Simulation summary

Calculations on AlLiTe2 (I4/mcm) with DFT (r2SCAN) yield a formation energy of -0.72 eV per atom.

Calculations on AlAg3 (Pm-3m) (cell parameters taken from Ag3In) with optB88-vdW yield a density of states within about 0.2 eV of the Fermi level of 0.339 states/eV per atom and a mean Fermi velocity of 10.93 10⁵ m/s.